First-principles data

According to HSE06 ΔSCF on r2SCAN+rVV10 geometries, a C atom (in C11H24N3Zr; bonded to H and 2 C; one of 4 alike) of reacted ZrCp(NMe2)3 (turned into C11H24N3Zr (with H from the slab, on Hf and O)) on (001)-oriented monoclinic HfO2 after surface hydroxylation (7.6 × 10¹⁴ OH/cm² in bridging sites) (coverage 0.95 per nm²) (remark: its lab check passed, but had no case like this; other products may be lower) has a core-level C 1s binding energy (from the vacuum level of the adsorbate-free surface, calibrated to one measured line) of 288.65 eV.

At the r2SCAN ΔSCF on r2SCAN+rVV10 geometries level, a C atom (in C9H17N2O3Ti; bonded to H, 2 C and Ti) of the adsorbed product of the step O-Ti(C5H5)(NMe2)2* + O3 → O-Ti(NMe2)2(C5H5O3)* (earlier: TiCp(NMe2)3 binds at O-H and loses NMe2 as HNMe2) on α-cristobalite SiO2(101) with 4.9 single silanols per nm² (coverage 0.61 per nm²) (remark: its lab check passed, but had no case like this; the product may have lower forms) shows a core-level C 1s binding energy (from the vacuum level of the adsorbate-free surface, calibrated to one measured line) of 289.44 eV.

According to HSE06 ΔSCF on r2SCAN+rVV10 geometries, a C atom (bonded to 2 H, O and C; C-O 1.40 Å, C-C 1.52 Å) of intact adsorbed Ti(OEt)4 on hydroxylated α-Al2O3(0001), with 15.3 bridging OH per nm² (coverage 0.73 per nm²) (remark: its lab check passed, but had no case like this) has a core-level C 1s binding energy (from the vacuum level of the adsorbate-free surface, calibrated to one measured line) of 291.65 eV.

At the PBEsol ΔSCF on r2SCAN+rVV10 geometries level, a C atom (bonded to 3 H and N; one of 3 alike) of intact adsorbed AlH3(NMe3) on pristine Ru(0001) (coverage 0.99 per nm²) (remark: its lab check passed, but had no case like this; the hole is probably overscreened in this small cell; a charge-transfer final state, so the main line may lie higher) shows a core-level C 1s binding energy (from the Fermi level, calibrated to one measured line) of 287.39 eV.